Simulation summary

Within MACE-MPA-0 (machine-learned potential), intermetallic BaPdAgZn in R3m, No. 160 is found to have an elastic stiffness coefficient c44 of 12.50 GPa, a Poisson's ratio ν_H in the Hill approximation of 0.310, a longitudinal wave velocity of the polycrystalline aggregate of 3.041 km/s, an isotropic aggregate V_S of 1.595 km/s and a Debye temperature derived from elastic moduli of 180.2 K.
The (100) facet of indium gallium phosphide (InGa2P3) in C2, No. 5 (11.8 Å film) was studied in r2SCAN+D3(BJ)-ATM+SOC, where its valence band maximum below the vacuum level equals 5.42 eV.
Within DD-r2SCANH, Rb2P3 in Fmmm is found to have a calculated widest gap in the density of states around E_F of 2.058 eV and a calculated HOMO-LUMO gap of 2.058 eV.
lithium tantalum oxide (Li2TaO3) in C2/m, No. 12 was studied in SevenNet-0 (machine-learned potential), where its formation energy per atom equals -2.41 eV/atom.
MgSb4Te7 in P-3m1, No. 164 was studied in r2SCAN+D3(BJ), where its unit-cell parameter a equals 4.278 Å and its lattice constant c equals 24.02 Å.
the intermetallic CaScCu2Ga2(11-20) surface in P-3m1, No. 164 (8.6 Å film) was studied in DFT-PBEsol, where its calculated bandgap equals 0.00 eV.
A neutral Y antisite on the Zn site (site 4 of 4) in intermetallic YSc3Zn8 in P3m1, No. 156 (36-atom cell, from the pure elements) was studied in DFT (LDA) (remark: doubtful: it includes the strain energy of another functional's geometry), where its E_form equals 0.80 eV.
the intermetallic YNi2Zn(001) surface in Pmma, No. 51 (6.5 Å film) was studied in hybrid DFT (HSE06) (remark: doubtful: it includes the strain energy of another functional's geometry), where its surface energy σ equals 0.93 J m⁻².
Within DFT (LDA), a neutral Ca monovacancy in calcium mercury bromide (Ca2HgBr6) in C2/m, No. 12 (27-atom cell) is found to have a calculated widest gap in the density of states around E_F of 1.575 eV and a calculated HOMO-LUMO gap of 0.273 eV.
the intermetallic Zr4NiGa(100) surface in I422, No. 97 (6.7 Å film) was studied in optB88-vdW, where its work function φ equals 2.94 eV.
Within DFT (r2SCAN), a substitutional Sn impurity at the In site in intermetallic ZrIr2In in I4/mmm, No. 139 (1 in 8) is found to have a DOS within ~0.4 eV of E_F of 0.246 states/eV per atom.
Within MACE-MPA-0 (machine-learned potential), a neutral Sc antisite on the Ga site in scandium gallium oxide (ScGaO3) in P6_3/mmc, No. 194 (30-atom cell, from the pure elements) is found to have an E_form of -4.70 eV.